First-principles data

| crystal | system | method | remark | shorter active Ru-C distance in the transition state [angstrom] | longer active Ru-C distance in the transition state [angstrom] | reacting Ru···Ru separation at the saddle point [angstrom] |
|---|---|---|---|---|---|---|
| bare (0001) face of ruthenium | reaction Ru(tmm)(CO)3 → Ru(tmm)(CO)2* + CO* (Ru(tmm)(CO)3 = tricarbonyl(trimethylenemethane)ruthenium) at a full inhibitor layer of benzaldehyde (bound by benzaldehyde → C7H5O* + ½ H2; 2.5 per nm²), less one molecule per cell,, 1.57 nm² cell | r²SCAN+rVV10 | the inhibitors move aside, over an unknown barrier | 2.18 | 2.91 | 2.89 |